Computed values

| formula | symmetry | system | method | calculated Eg [eV] |
|---|---|---|---|---|
| Ni3AgSn2Sb | Cm | (010) surface, 6.2 Å film | HSE06 hybrid DFT | 0.0 |
| As2Ga5PSb2 | No. 8 | - | HISS | 1.3 |